First-principles data

Q: What does MACE-MPA-0+D3(BJ) (machine-learned potential) give for high quartz (silica)?
A: The ΔE (vs. P3121 phase) is 14.20 meV per atom.